Calculated properties

AMSET without the carriers' screening of phonons (r²SCAN's bands fitted to HSE06's, with spin-orbit coupling) gives CuNa2Sb in Cmcm (temperature: 600, bands: hse06, carriers: holes, doping: 19) a Seebeck coefficient with 10¹⁹ holes per cm³ at 600 K by AMSET of 331 μV/K, a peak power factor with holes at 600 K by AMSET of 8.0 μW/(cm K²), a peak power factor with holes at 600 K by AMSET along the best axis of 38.5 μW/(cm K²), a ratio of the best axis's peak power factor with holes at 600 K by AMSET to the worst axis's at that doping of 1000 and a peak figure of merit with holes at 600 K for an assumed lattice of 0.35.